Simulation summary

[rev-vdW-DF2] hydroxylated monoclinic HfO2(-111), with 2.3 terminal OH and 2.3 bridging OH per nm², band of the O-H stretch of hydrogen-bonded OH bonded to two Hf (one mode per cell) at the reacting site after the step OH* + EtSH → SEt* + H2O, 1.3 nm² cell (remark: not checked against measurements; the product may have lower forms): integrated IR absorption intensity per cell, polarised along the surface normal = 21 km/mol
[r2SCAN] amorphous In-Ga-Zn-O (In:Ga:Zn = 1:1:4), O atom (bonded to 1 Ga and 3 Zn; 3.27 Å from the defect) at an O vacancy (charge +2; the missing O was bonded to 1 In and 3 Zn; nearest metals Zn at 2.0 Å, Zn at 2.3 Å, In at 2.4 Å, Zn at 2.6 Å and Zn at 3.3 Å) (remark: such values missed their lab check; a learned potential made the glass; the sign means little, as η is near 1): ¹⁷O quadrupolar coupling constant C_Q = -2.75 MHz, EFG asymmetry parameter η = 0.92
[r2SCAN] interstitial O near the a-SiO₂/a-InGaZnO₄ interface, 2.9 Å into the amorphous InGaZnO4 from interface 2, bonded to 2 O + 1 Zn at charge +2, bonded to 1 In + 1 Si + 2 Zn at charge -2 (remark: one site in one model; its depth differs with its charge; the same calculation in HSE06 missed its lab check): Hubbard U of the defect level, U_eff, with q = +1 as the middle charge state = 0.48 eV, Hubbard U of the defect level, U_eff, with q = 0 as the middle charge state = 0.90 eV
[r²SCAN+rVV10] perovskite SrTiO₃ with 1 Sr substituting for Ti and 1 O vacancy per 8 formula units, stress-free P1 cell, most stable ordering found, pseudocubic frame with a ≤ b ≤ c (remark: not checked against measurements; omits the quantum motion that keeps real SrTiO3 non-polar; includes local shifts around the defects): avg. Ti polar shift ∥ a = 0.115 Å, mean Ti polar displacement ⟨ub⟩ = 0.078 Å, avg. Ti polar shift ∥ c = 0.113 Å
[LDA] (B, Ta) co-doped anatase TiO₂ (1 B_Ti + 1 Ta_Ti in 8 f.u.), lowest-energy configuration found, zero stress, space group P1, axes of the ideal anatase cell with a ≤ b (remark: the same calculation in PBEsol on the r2SCAN+rVV10 structure missed its lab check): optical relative permittivity parallel to a = 5.86, electronic dielectric constant ε∞ along b = 6.22, optical permittivity ε∞ along c = 5.64
[r²SCAN with half a core hole] amorphous In-Ga-Zn oxide (In:Ga:Zn = 3:1:2), O atom (neighbours Ga at 1.85 Å (which has 4 O), Zn at 2.04 Å (4 O), In at 2.19 Å (6 O)), defect-free, quenched sample 1, 1 eV broadening, energy scale calibrated to ZnO's measured peak (remark: such values missed their lab check; a learned potential made the glass): onset energy of the oxygen K-edge NEXAFS spectrum at the 0.25 Mb level = 531.71 eV, O K-edge XAS centroid (528–548 eV) = 538.46 eV, O K-edge XANES peak energy (peak 1 of 2) = 534.7 eV, O K-edge XAS peak position (peak 2 of 2) = 538.2 eV
[r2SCAN] Ga₂O₃ (amorphous), Ga atom (neighbours O at 1.87, 1.93, 1.96, 1.96 and 2.19 Å; nearest metal Ga at 2.96 Å; 4.47 Å from the defect) at an O vacancy holding two H (charge +1; as one H on metal and a hydroxyl; the missing O was bonded to 3 Ga; nearest metals Ga at 1.9 Å, Ga at 1.9 Å, Ga at 2.5 Å, Ga at 3.3 Å and Ga at 3.5 Å) (remark: not checked against measurements; a learned potential made the glass; this method's Ga and In couplings were 30 to 70% too small in two measured radicals; the isotropic part lacks core polarization; this form is never the stable one in HSE06): isotropic ⁶⁹Ga hyperfine interaction A_iso = 94.2 MHz, principal hyperfine parameter Aii(⁶⁹Ga), smallest by absolute value = 92.7 MHz, ⁶⁹Ga hyperfine coupling Ayy (intermediate-magnitude principal value) = 93.1 MHz, principal ⁶⁹Ga HFCC (largest in magnitude) = 96.7 MHz
[r²SCAN+rVV10] P21/c HfO₂ with 9.38% of the cations replaced by Ca, charge-balanced by O vacancies at 4.69% site concentration, relaxed lattice parameters and positions (zero stress), one Hf₂₉Ca₃O₆₁ SQS, no configurational averaging (remark: not checked against measurements): one third of the trace of the optical dielectric tensor = 4.39
[binary-encounter-Bethe (BEB) theory on Hartree-Fock orbitals with an ωB97M-V threshold] gaseous InBr3(NCMe), name: (acetonitrile)tribromoindium (remark: not checked against measurements): total electron impact ionisation cross-section at 70 eV = 21.7 Å², total electron impact ionisation cross-section at 100 eV = 20.7 Å², total electron impact ionisation cross-section at 200 eV = 16.1 Å², total electron impact ionisation cross-section at 500 eV = 9.35 Å², total electron impact ionisation cross-section at 1000 eV = 5.67 Å²
[r²SCAN+rVV10] rutile-phase TiO₂ containing 2 Al in place of Ti and 1 vacant O site per 8 formula units, lowest arrangement found, (101) film strained 50% of the way to the lattice of MoO2, space group P1 (remark: not checked against measurements): calculated Eg = 2.56 eV
[r²SCAN on r²SCAN+rVV10 geometries] Ru(0001) with a quarter monolayer of atomic oxygen adsorbed at hcp hollows in a (2×2) arrangement, C atom (bonded to H, 2 C and Ru; C-C 1.42 to 1.51 Å, C-Ru 2.21 Å; one of 3 alike) of intact adsorbed (benzene)(1,3-cyclohexadiene)ruthenium, surface coverage 0.99 nm⁻²: ground-state q_Bader(C) = -0.05 e, difference between the highest and lowest initial-state C 1s shifts of like atoms = 0.40 eV
[CCSD(T)//ωB97X-D3(BJ)] gas-phase dissociative electron attachment e⁻ + Si(OtBu) → Si⁻ + OtBu (remark: not checked against measurements): 0 K thermochemical limit for the reaction = 3.22 eV
[HSE06 on r²SCAN geometries] amorphous In-Ga-Zn-O (In:Ga:Zn = 2:1:2), O atom (of a hydroxyl; neighbours Zn at 1.92 Å (which has 4 O), In at 2.18 Å (5 O); H at 0.990 Å; 0.99 Å from the defect) at interstitial H (charge +1; as a hydroxyl; nearest metals Zn at 2.4 Å, In at 2.5 Å, Ga at 2.5 Å, Ga at 2.5 Å and Zn at 2.6 Å) (remark: such values missed their lab check; a learned potential made the glass): ¹⁷O quadrupolar coupling constant C_Q = -5.04 MHz, EFG asymmetry parameter η = 0.31
[scalar-relativistic LDA] free pair of neutral cadmium and lanthanum atoms, lowest-energy state found, separate α and β spatial orbitals (remark: unlike r2SCAN's): net number of unpaired spins at a separation of 0.35 Å = 1, net number of unpaired spins at a separation of 0.6 Å = 3, net number of unpaired spins at a separation of 1 Å = 3, net number of unpaired spins at a separation of 1.5 Å = 1, net number of unpaired spins at a separation of 1.6 Å = 1
[transition-state theory on optB88-vdW//r²SCAN+rVV10] bare W(110), MoCl5 adsorbed on a full inhibitor layer of butyltrihydroxysilane (bound by Si(nBu)(OH)3 → SiC4H11O3* + ½ H2; 5.4 per nm²), 1.48 nm² cell (remark: not checked against measurements; each molecule is taken to wait as the bound ion; the adsorbed precursor is ionized, so this holds only at about one per cell; with estimated vibrations): Arrhenius activation energy Ea,des for desorption of the intact molecule, T = 400 °C = 1.67 eV, log10 of the molecular desorption rate constant in s⁻¹ at 250 °C = 0.7, log10 of the molecular desorption rate constant in s⁻¹ at 400 °C = 4.3, log10 of the molecular desorption rate constant in s⁻¹ at 550 °C = 6.6
[LDA] GaN, layered hexagonal, buckling suppressed by constraint, cation-site dopants Be (16.7%) and Sn (16.7%), relaxed lattice parameters and positions (zero stress), one Ga₃₂Be₈Sn₈N₄₈ SQS, no configurational averaging (remark: not checked against measurements): energy above the wurtzite phase = 397.5 meV per formula unit
[harmonic transition-state theory on rev-vdW-DF2] dissociation of adsorbed Ni(CH₃CH(CH₃)NCHCHNC(CH₃)CH₃) into adsorbed Ni and adsorbed CH₃CH(CH₃)NCHCHNC(CH₃)CH₃ on Al/Ni-terminated NiAl(110) (remark: this method missed its lab check on barriers; an earlier saddle may be higher; the saddle is mainly another motion than the bond's breaking): log10 k_fwd (s⁻¹) at 200 °C = 5.6, log10 k_fwd (s⁻¹) at 300 °C = 6.6, log10 k_fwd (s⁻¹) at 400 °C = 7.3, log10 of the reverse rate constant in s⁻¹ at 300 °C, per site at unit coverages = 9.6
[HSE06 on r²SCAN geometries] amorphous In-Ga-Zn-O (In:Ga:Zn = 2:1:1), In atom (with a share of the trapped electrons; neighbours O at 2.11, 2.18, 2.26 and 2.40 Å; nearest metal In at 3.18 Å; 1.63 Å from the defect) at an O vacancy (charge 0; the missing O was bonded to 2 In and 1 Ga; nearest metals In at 1.6 Å, In at 1.8 Å, In at 2.7 Å, Ga at 2.8 Å and Ga at 3.4 Å) (remark: such values missed their lab check, which had only other elements; a learned potential made the glass): QCC C_Q for In-115 = -203 MHz, EFG asymmetry parameter η = 0.27
[r²SCAN on HSE06 geometries] silicon-I, (S(Si)–Cᵢ) defect complex, charge +1, spin 1/2, about Cs symmetry, nucleus: Si with 1 S at 2.26 Å and 3 Si at 2.32 to 2.38 Å, 3.25 Å from the atom with the most spin, mean of 2 alike: integrated spin magnetization in the atom's Voronoi volume = 0.031 electrons
[B2GP-PLYP-D3(BJ)//ωB97X-D3(BJ)] gaseous AuI2, name: gold diiodide (remark: not checked against measurements; a ground state's spin is unsure): AIE = 8.84 eV
[HISS] O vacancy in the vicinity of the a-Al₂O₃/a-HfO₂ interface, 0.9 Å into the amorphous HfO2 from interface 1, total charge 0, reaction: among the atoms of the O vacancy + H2, a step that breaks Hf-H, Hf-H and Al-H and forms Hf-H, Hf-H and Al-H (remark: one path at one site in one model; a more direct path may be much lower; not checked against measurements): forward reaction barrier = 1.88 eV, reverse reaction barrier = 1.88 eV
[r²SCAN+rVV10] (Al_Zr, V_O) defect pair at the 180° domain wall parallel to (010) in the polar orthorhombic Pca2₁ phase of ZrO₂, tetragonal mode preserved across the wall, polar layers in registry, q = +1, defect pair at (0, 0, 0) and (-0.25, -0.25, 0.25) in the nonpolar parent cell, 3-fold coordinated O site, one pair per 54 Å² of wall: shortest bond distance around Al at the energetically preferred domain-wall site = 1.80 Å, AIM charge of Al (Bader partitioning) at its optimal site at the domain wall = 2.58 e, minimum Al bond length in the lower-energy domain = 1.81 Å, AIM charge of Al (Bader partitioning) in the domain of lowest energy = 2.59 e
[r²SCAN+rVV10//rev-vdW-DF2] CHC* → CH* + C* on Hf/N-terminated HfN(100) (remark: not checked against measurements; the program warned about an electronic state): ΔE of reaction with adsorbates at infinite separation = 1.55 eV
[ωB97M-V//r²SCAN+rVV10] hydroxylated m-ZrO₂(1̄11) surface (4.5 bridging OH/nm²), reaction EtOH → OEt* + H* (by O-H scission; EtOH = ethanol), surface cell area 1.33 nm² (remark: r2SCAN+rVV10 missed its lab check on barriers; a lower path may exist; includes a rearrangement of the surface): activation barrier from the adsorbed state = 0.58 eV